Computed values

Ru growth on Ru(0001) by thermal ALD with alternating pulses of Ru(acac)2(CO)2 and HCOOH, doses: 10 Pa for 2 s then 100 Pa for 10 s, with 5 s purges, acac: acetylacetonate by a mean-field microkinetic model on rev-vdW-DF2 (worse than guessing on published processes) (remark: this model missed its lab check; the model has no sink for the precursor's carbon, so any that stays limits growth; no growth of Ru, with solid C favoured; that may be false, as this functional puts deposition too far uphill) => net Ru atom uptake per ALD cycle at 100 °C 0.00 atoms/nm², net Ru atom uptake per ALD cycle at 200 °C 0.00 atoms/nm²